First-principles data

## CuAuGaAlTe4 [No. 82], temperature: 600, bands: hse06, carriers: holes, doping: 19
AMSET without the carriers' screening of phonons (r²SCAN's bands fitted to HSE06's, with spin-orbit coupling) results
Seebeck coefficient with 10¹⁹ holes per cm³ at 600 K by AMSET: 354 μV/K
peak power factor with holes at 600 K by AMSET: 23.8 μW/(cm K²)
peak power factor with holes at 600 K by AMSET along the best axis: 23.9 μW/(cm K²)
ratio of the best axis's peak power factor with holes at 600 K by AMSET to the worst axis's at that doping: 1.0
peak figure of merit with holes at 600 K for an assumed lattice: 0.82

## CuP2 [No. 14], temperature: 600, bands: hse06, carriers: holes, doping: 19
AMSET without the carriers' screening of phonons (r²SCAN's bands fitted to HSE06's, with spin-orbit coupling) results
Seebeck coefficient with 10¹⁹ holes per cm³ at 600 K by AMSET: 471 μV/K
peak power factor with holes at 600 K by AMSET: 129.7 μW/(cm K²)
peak power factor with holes at 600 K by AMSET along the best axis: 161.6 μW/(cm K²)
ratio of the best axis's peak power factor with holes at 600 K by AMSET to the worst axis's at that doping: 1.9
peak figure of merit with holes at 600 K for an assumed lattice: 3.17

## MgTe9 [C2], temperature: 600, bands: hse06, carriers: holes, doping: 19
AMSET without the carriers' screening of phonons (r²SCAN's bands fitted to HSE06's, with spin-orbit coupling) results
Seebeck coefficient with 10¹⁹ holes per cm³ at 600 K by AMSET: 292 μV/K
peak power factor with holes at 600 K by AMSET: 5.6 μW/(cm K²)
peak power factor with holes at 600 K by AMSET along the best axis: 7.7 μW/(cm K²)
ratio of the best axis's peak power factor with holes at 600 K by AMSET to the worst axis's at that doping: 4.8
peak figure of merit with holes at 600 K for an assumed lattice: 0.30

## In2SiTe [No. 122], temperature: 600, bands: hse06, carriers: holes, doping: 19
AMSET without the carriers' screening of phonons (r²SCAN's bands fitted to HSE06's, with spin-orbit coupling) results
Seebeck coefficient with 10¹⁹ holes per cm³ at 600 K by AMSET: 355 μV/K
peak power factor with holes at 600 K by AMSET: 24.6 μW/(cm K²)
peak power factor with holes at 600 K by AMSET along the best axis: 25.1 μW/(cm K²)
ratio of the best axis's peak power factor with holes at 600 K by AMSET to the worst axis's at that doping: 1.1
peak figure of merit with holes at 600 K for an assumed lattice: 0.82